First-principles data

formula; system; functional; remark; result
bare W(110) slab; "tetrakis(dimethylamido)hafnium adsorbed on a full inhibitor layer of (dimethylamino)dimethyl(octyl)silane (bound by SiMe2(nOct)(NMe2) → SiC11H26N* + CH3*; 1.3 per nm²), less one molecule per cell,, 1.48 nm² cell"; rev-vdW-DF2//r2SCAN+rVV10; not checked against measurements; molecular adsorption energy (negative if bound) -1.00 eV
amorphous HfO2 with 6.7 OH per nm²; "reaction Hf(NMe2)4 → HfC8H24N4(H)* (in which the surface's O-H bond parts, with what it took from the surface in brackets; Hf(NMe2)4 = tetrakis(dimethylamido)hafnium) at a full inhibitor layer of 1-hexyne (bound by BuCCH + OH* → C6H9* + H2O; 5.0 per nm²), less one molecule per cell,, 1.19 nm² cell, gas at 10 Pa"; transition-state theory on HSE06-D3(BJ)//r2SCAN+rVV10; "not checked against measurements; from a constrained structure, not a true saddle; one patch of a glass that a learned potential made; the top may be a constrained point on the way into the layer; with estimated vibrations"; "Arrhenius activation energy of the reaction from the adsorbed state (250 °C) 0.55 eV; log10 of the rate constant of the reaction from the adsorbed state in s⁻¹ (250 °C) 2.2; log10 of the reverse rate constant in s⁻¹ (250 °C) 9.5; log10 of the forward rate per site in s⁻¹, ignoring the reverse reaction (250 °C) -5.8"
bare TiN(100); "reaction Ru(cymene)(chd) → Ru(cymene)* + chd* (Ru(cymene)(chd) = (1,3-cyclohexadiene)(p-cymene)ruthenium) at a full inhibitor layer of bis(dimethylamino)dimethylsilane (bound by SiMe2(NMe2)2 → SiC4H12N* + C2H6N*; 1.1 per nm²), 1.78 nm² cell"; optB88-vdW//r2SCAN+rVV10; "not checked against measurements; a spectator ligand has slipped on or left its metal; other bonds change too"; reaction energy (from the separated reactants to the adsorbed products) -0.11 eV
β-Si3N4(0001) with 6.0 OH/nm² and 6.0 NH/nm²; trimethoxy(propyl)silane adsorbed, 1.50 nm² cell, gas at 10 Pa; transition-state theory on rev-vdW-DF2//r2SCAN+rVV10; "not checked against measurements; the slab has a lower form"; log10 of the equilibrium fractional coverage by the intact molecule, ignoring reactions (250 °C) -7.2
bare Mo(110) slab; reaction AlCl3 → AlCl* + Cl* + Cl* (in which further bonds part too), 1.12 nm² cell; RPBE//r2SCAN+rVV10; "not checked against measurements; other bonds change too"; reaction energy (from the separated reactants to the adsorbed products) -2.31 eV
hydroxylated hexagonal La2O3(0001) (10.0 OH/nm²); "reaction Ru(tmm)(CO)3 → RuC7H6O3* (in which the surface's O-H bond parts; Ru(tmm)(CO)3 = tricarbonyl(trimethylenemethane)ruthenium) at a full inhibitor layer of aniline (bound by aniline + OH* → C6H6N* + H2O; 3.3 per nm²), less one molecule per cell,, 1.20 nm² cell, gas at 10 Pa"; transition-state theory on optB88-vdW//r2SCAN+rVV10; "not checked against measurements; the slab has a lower form; the surface has many forms, and lower ones may exist; with estimated vibrations"; "Arrhenius activation energy of the reaction from the adsorbed state (250 °C) 0.93 eV; log10 of the rate constant of the reaction from the adsorbed state in s⁻¹ (250 °C) 3.4; log10 of the forward rate per site in s⁻¹, ignoring the reverse reaction (250 °C) -1.8"
wurtzite CoO(0001) with 5.7 bridging OH per nm² (a model of cobalt's native oxide), carrying the product of MoO2Cl2 → MoO2Cl* + Cl*; H2 adsorbed, 1.40 nm² cell; transition-state theory on rev-vdW-DF2//r2SCAN+rVV10; "not checked against measurements; this method nearly closes the oxide's gap"; "log10 of the rate constant of molecular desorption in s⁻¹ (350 °C) 13.0; log10 of the rate constant of molecular desorption in s⁻¹ (450 °C) 13.0"
4H-SiC(0001), with one OH on each top Si atom; tricarbonyl(2,3-dimethylbutadiene)ruthenium adsorbed, 0.98 nm² cell; rev-vdW-DF2//r2SCAN+rVV10; "not checked against measurements; on the hexagonally stacked one of this polytype's two terraces"; molecular adsorption energy (negative if bound) -0.50 eV
pristine cubic TaN(100), distorted; trichloro(cyclopentadienyl)hafnium adsorbed, 1.54 nm² cell; transition-state theory on optB88-vdW//r2SCAN+rVV10; "not checked against measurements; a structure isn't fully relaxed; its electronic state is in doubt; the ideal slab's distortion is peculiar to this cell"; "Arrhenius activation energy of molecular desorption (250 °C) 3.21 eV; log10 of the rate constant of molecular desorption in s⁻¹ (150 °C) -18.8; log10 of the rate constant of molecular desorption in s⁻¹ (250 °C) -11.5; log10 of the rate constant of molecular desorption in s⁻¹ (350 °C) -6.6; log10 of the rate constant of molecular desorption in s⁻¹ (450 °C) -3.0"
(101)-oriented α-cristobalite SiO2 capped with 4.9 Cl atoms per nm² of surface; RuO4 adsorbed, 1.63 nm² cell, gas at 10 Pa; transition-state theory on rev-vdW-DF2//r2SCAN+rVV10; not checked against measurements; log10 of the equilibrium fractional coverage by the intact molecule, ignoring reactions (250 °C) -9.3
bare Co(0001); "reaction Hf(NEtMe)4 → C12H31HfN4* + H* (by C-H scission; Hf(NEtMe)4 = tetrakis(ethylmethylamido)hafnium), 1.47 nm² cell"; r2SCAN+rVV10; not checked against measurements; reaction energy (from the separated reactants to the adsorbed products, with the surface annealed) -2.79 eV
amorphous MoO3 with 4.1 OH per nm² (a model of molybdenum's native oxide); "reaction Ru(tmm)(CO)3 → Ru(tmm)(CO)2* + CO (Ru(tmm)(CO)3 = tricarbonyl(trimethylenemethane)ruthenium) at a full inhibitor layer of pyridine (bound by pyridine → C5H4N* + H*; 2.0 per nm²), 1.46 nm² cell, gas at 10 Pa"; transition-state theory on rev-vdW-DF2//r2SCAN+rVV10; "not checked against measurements; a structure isn't fully relaxed; its electronic state is in doubt; one patch of a glass that a learned potential made; with estimated vibrations"; "Arrhenius activation energy of the reaction from the adsorbed state (250 °C) 1.66 eV; log10 of the rate constant of the reaction from the adsorbed state in s⁻¹ (250 °C) -1.9"